TiSi3O8 (C2/m, #12), +0.75% (010) biaxial strain by DFT-PBE -> lattice parameter a 8.705 Å, cell length b 5.531 Å, lattice constant c 4.376 Å, ρ_calc 4.101 g/cc, nearest-neighbor distance averaged over all atoms 1.797 Å, d_min(Ti–first shell) 1.919 Å
SnHgSeTe (Ima2, #46) by DFT-PBE -> lattice parameter a 7.238 Å, cell length b 7.666 Å, lattice constant c 8.580 Å, ρ_calc 7.337 g/cc, nearest-neighbor distance averaged over all atoms 2.864 Å, d_min(Se–first shell) 2.735 Å